CaSiN2 (I-42d)
functional: LDA
m_e*: 1.35 m0

Ca3PtO4 (I4/mmm)
functional: PBEsol
m_e*: 0.84 m0

K2ZnGeO4 (I-4, #82)
functional: r2SCAN
m_e*: 0.40 m0

MgSc2O4 (Cmce, #64)
functional: optB88-vdW
m_e*: 1.18 m0